First-principles data

orthorhombic LaY3N4 (Pmn2_1); r2SCAN meta-GGA; mass per unit volume 5.24 g/cm3; signed distance to the hull of all other phases (positive above) 123 meV per atom; cohesive energy of the solid 6.16 eV atom⁻¹
tetragonal Tc2Si (I4/mmm); r2SCAN meta-GGA; calculated E_gap 0.00 eV
tetragonal MnCr2O6 (P4_2/mnm), (001) face; r2SCAN meta-GGA; γ_surf 1.31 J/m2
cubic Fe3Sb (Pm-3n); r2SCAN meta-GGA; magnetization M 1.97 Bohr magnetons per atom
cubic Na3B3C20 (Pm-3n); r2SCAN, without spin-orbit coupling, over all directions; me* 1.93 m_0
tetragonal Fe2Pt (I4/mmm); r2SCAN meta-GGA; signed distance to the hull of all other phases (positive above) 51 meV per atom; density of states at the Fermi level 0.86 per eV per atom
hexagonal Rh3Ir (P6_3/mmc), (10-10) face; r2SCAN meta-GGA; work function 5.09 eV
HfGeO4 (I41/a), neutral O vacancy; r2SCAN with the RPA's correction; RPA-corrected oxygen vacancy formation energy 4.61 eV
trigonal Al2GeS4 (P-3m1); r2SCAN+rVV10; magnetization M 0.00 Bohr magnetons per atom
cubic LiPt4Sn7 (P-43m), (221) face; r2SCAN meta-GGA; γ_surf 0.74 J/m2
tetragonal LaBiOSe2 (P4/nmm); optB86b-vdW; mass per unit volume 6.93 g/cm3; signed distance to the hull of all other phases (positive above) 7 meV per atom
Cd(OH)F (P-3m1); HSE06 hybrid DFT; calculated smallest direct band-gap energy Eg,dir 3.94 eV; calculated Eg^SOC 3.92 eV
Rb4Sc14Se14S7 (C2/m), (001) surface; r2SCAN meta-GGA; work function 0.73 eV
Bi2OSe2 (P4/nmm); HSE06+D3; formation energy from the elements -0.68 eV atom⁻¹
orthorhombic KZnZrF7 (Cmcm); HSE06 hybrid DFT; calculated E_gap 8.28 eV
ReTc3O (P-3m1); r2SCAN meta-GGA; formation energy from the elements -0.46 eV atom⁻¹
tetragonal CaLa2Gd2MgSi2O12 (I4_1/acd); r2SCAN meta-GGA; incompressibility 125 GPa
monoclinic Tc3Ge (C2/m); r2SCAN meta-GGA; magnetization M 0.00 Bohr magnetons per atom
Pb3Ir2Te3 (R-3), (10-11) surface; r2SCAN+rVV10 (remark: may be polar); γ_surf 0.89 J/m2
monoclinic Zr28Ti8In9Pb4C20Bi7Te (Cm); r2SCAN meta-GGA; magnetization M 0.00 Bohr magnetons per atom
rhombohedral ordered In1.5Ga0.5O3 (R-3); the study of doping limits (r2SCAN, against HSE06's band edges); VBM-referenced Fermi energy at the hole-doping limit 1.10 eV; n-type doping limit below the CBM -1.77 eV
monoclinic La5W2O12 (C2/m); r2SCAN+U; mass per unit volume 7.13 g/cm3; signed distance to the hull of all other phases (positive above) 29 meV per atom
monoclinic Ti2AgC (P2_1/m); r2SCAN meta-GGA; calculated E_gap 0.00 eV
monoclinic CsAlTe2 (C2/c); r2SCAN meta-GGA; magnetization M 0.00 Bohr magnetons per atom
orthorhombic Ta3Co3GaSiAs (C222_1), (301) face, nonmagnetic calculation; r2SCAN meta-GGA; work function 4.30 eV
Sr3SiO5 (P4/ncc), (100) surface; r2SCAN+rVV10; E_vac − E_VBM 3.61 eV
monoclinic AgAl5Te2Se6 (C2); r2SCAN+rVV10; magnetization M 0.00 Bohr magnetons per atom
tetragonal BeAlVO4 (P4_122); r2SCAN meta-GGA; average volume per atom 8.6 Å³/atom
TiFeCo (Imma), (211) surface; r2SCAN meta-GGA; γ_surf 2.53 J/m2
tetragonal ordered Mg0.2Zn0.8MoGa2 (I4/m), (120) face; r2SCAN meta-GGA; γ_surf 1.76 J/m2
ZrNi4As2 (P42/mnm); r2SCAN meta-GGA; mass per unit volume 8.58 g/cm3; signed distance to the hull of all other phases (positive above) -14 meV per atom; cohesive energy of the solid 4.86 eV atom⁻¹; density of states at the Fermi level 0.74 per eV per atom
monoclinic Pa2SnO6 (C2/c); r2SCAN meta-GGA; magnetization M 0.00 Bohr magnetons per atom